otherwise clean InN(10-10), reaction H* + H* → H2(g) (recombinative desorption) at two bonded surface atoms (In-H and N-H), 1.61 nm² cell by transition-state theory on RPBE//r²SCAN+rVV10 (remark: r2SCAN+rVV10 missed its lab check on barriers) -> log10 k (k in s⁻¹) at 400 °C -3.4, log10 k (k in s⁻¹) at 550 °C -0.3, log10 k (k in s⁻¹) at 700 °C 1.8
Ba-doped tetragonal (P42/nmc) Hf0.5Zr0.5O2 with Ba on 3.12% of cation sites and compensating vacancies on 1.56% of O sites, clamped to the polar phase's (001) plane at -2% biaxial strain, in its own lowest orientation, one quasi-random Zr16Hf15BaO63 cell by r²SCAN+rVV10 (remark: the tetragonal cell is distorted, and is tetragonal only on average) -> average bond distance of Ba to its bonded neighbors 2.610 Å
single interstitial Ga atom in a-TiO2, charge +3, mean over cells' lowest sites by r²SCAN (remark: a learned potential made the glass) -> Bader charge of Ga 2.01 e, total magnetic moment 0.0 Bohr magnetons
W (space group Im-3m), free-standing 1.12 nm thick (110) film, 5 atomic layers, with 7 O atoms/nm² adsorbed in an ordered layer on the top face by PBEsol on rescaled r²SCAN geometries (remark: not checked against measurements) -> energy of adsorption per oxygen atom from 1/2 O2, negative when bound, neglecting zero-point vibrations -4.33 eV
Ru (space group P63/mmc), cleavage along a (0001) plane doped with Ta at Ru sites, 5.26 Ta per nm² or 1 per 3 primitive cells of the plane, neutral cell, cut between atomic planes 2.13 Å apart by r²SCAN (remark: not checked against measurements) -> relaxed cleavage energy (sum over both faces) 5.49 J/m2
decomposition of chemisorbed or physisorbed CH3C(CH)OH to surface-bound CH3C(CH)O and H on Co/Si-terminated CoSi2(110) by harmonic transition-state theory on RPBE//rev-vdW-DF2 -> log10 of the forward rate constant in s⁻¹ at 200 °C 10.2, log10 of the forward rate constant in s⁻¹ at 300 °C 10.7, log10 of the forward rate constant in s⁻¹ at 400 °C 11.1, log10 of the reverse rate constant in s⁻¹ at 300 °C, per site at unit coverages 6.8
InP, Sn–H complex (Sn_In–H_i), charge 0, C3v symmetry, local vibrational mode: the highest of 4, mainly a stretch of P-H by r²SCAN -> ν_anh(0→1) of the uncoupled mode 2109 1/cm, anharmonic v = 0 → 2 transition wavenumber 4112 1/cm, anharmonically corrected fundamental band position after H-to-D exchange 1533 1/cm, frequency ratio r = ω_H/ωD including anharmonicity 1.376, relative anharmonic shift from the harmonic wavenumber -4.8 %
glassy InGaZnO4, reaction In-O + HF → In-F + H-O of one molecule with one In-O bond, at one 2.12 Å bond picked for a low transition state, with the attacked In bonded to 6 O, and the leaving O to 1 Zn and 2 In at angles of 116° and 138° to the bond by PBE0-D3(BJ) on r²SCAN+rVV10 geometries (remark: a learned potential made the glass; the molecule falls apart with no barrier; the attacked bond doesn't fully break) -> calculated Γ-point band gap of the product supercell 3.29 eV
abstraction Ga(CH3)3(g) + O(g) → Ga(CH2)(CH3)2(g) + OH(g) by transition-state theory with Eckart tunneling on PBE0-D3(BJ)//ωB97X-D3(BJ) (remark: in ωB97M-V at 300 °C it's limited by collisions, so only an upper bound; overstated, as the saddle lies below the reactants; the pair may be trapped as a complex) -> log10 of the bimolecular rate constant in cm³/(molecule·s) at 100 °C (high-pressure limit) -9.2, log10 of the bimolecular rate constant in cm³/(molecule·s) at 200 °C (high-pressure limit) -9.2, log10 of the bimolecular rate constant in cm³/(molecule·s) at 300 °C (high-pressure limit) -9.1, log10 of the bimolecular rate constant in cm³/(molecule·s) at 400 °C (high-pressure limit) -9.1
Q³ α-cristobalite SiO2(101) surface (4.9 SiOH nm⁻²), band of the O-H stretch of hydrogen-bonded OH bonded to Si (one mode per cell) at the reacting site before the step O-HfCl3* + H2Se → O-HfCl2(SeH)* + HCl (earlier: HfCl4 binds at O-H and loses Cl as HCl), 1.6 nm² cell by r²SCAN+rVV10 -> avg. bond length (stretching bonds) 0.969 Å, interatomic force constant along the bond axis, from the Cartesian Hessian 45.3 eV/Å², d(H···Cl) 2.26 Å
Ni2Al3 (space group P-3m1), D513 structure, in shear on (10-11) along [-12-10], other stresses relaxed by r²SCAN (remark: the indices depend on the axes' setting, which may be turned 180° about c from the usual one) -> strain along the plane normal under 1.4% shear 0.0 %, strain along the plane normal under 3.5% shear 0.0 %, strain along the plane normal under 7% shear 0.1 %, strain along the plane normal under 10.5% shear 0.1 %, strain along the plane normal under 14% shear 0.2 %, strain along the plane normal under 17.5% shear 0.3 %
bare tetragonal SrTiO3(001), SrO-ended, ordered monolayer of the amine C4H11N (R-NH2 → RNH2*, R = butyl), 3.3 molecules per nm², 1 per cell by optB88-vdW on rev-vdW-DF2 geometries (remark: this kind of calculation missed its lab check; such changes were mostly too negative) -> ΔWF upon coating (vacuum-level offset, band bending not included) 0.10 eV
the reaction HfH(NH2)F* → Hf(NH2)F* + H* on Hf/N-terminated HfN(100) by RPBE//rev-vdW-DF2 -> energy barrier for the surface reaction from the adsorbed initial state 0.67 eV
bare (0001)-oriented cobalt surface, O atom (bonded to S) of intact adsorbed MeSO3H, coverage 1.19 per nm² by r²SCAN ΔSCF on r²SCAN+rVV10 geometries (remark: not checked against measurements; at best metastable, as a reacted form is lower) -> core-level O 1s binding-energy shift (relative to O bonded to S in gaseous MeSO3H, after adding the adsorbate-free surface's work function) -1.20 eV, initial-state part of the O 1s shift (relative to O bonded to S in gaseous MeSO3H, after adding the adsorbate-free surface's work function) 0.65 eV, final-state (screening) part of the O 1s shift (relative to O bonded to S in gaseous MeSO3H, after adding the adsorbate-free surface's work function) -1.85 eV
4H-SiC(11-20), clean before adsorbing 7.5 O nm⁻², removal of one surface atom as SiO(g), 1.07 nm² cell by RPBE//r²SCAN+rVV10 (remark: not checked against measurements; a rebuilt layer, which a real surface needn't reach; an upper bound) -> energy cost of removal at the easiest site found, with any ligands abstracted from the surface 4.30 eV
the aqueous oxidation of the Si-H bond of Si(OH)3-H by H2O2 with HF, 3 further explicit waters, etchant at 1 mol/L, its parts already together, multistep oxidation by ωB97M-V/SMD//B3LYP-D4 (remark: this method missed its lab check) -> gas-phase electronic contribution to ΔG‡ at 25 °C 37.7 kJ mol⁻¹, continuum solvation correction ΔΔG_solv to the free-energy barrier at 25 °C 28.1 kJ mol⁻¹, zero-point component ΔE_ZPE of the Gibbs activation energy at 25 °C 1.6 kJ mol⁻¹, thermal enthalpy part of the Gibbs energy barrier at 25 °C -3.4 kJ mol⁻¹, entropy term (-TΔS) of the free energy barrier at 25 °C 55.5 kJ mol⁻¹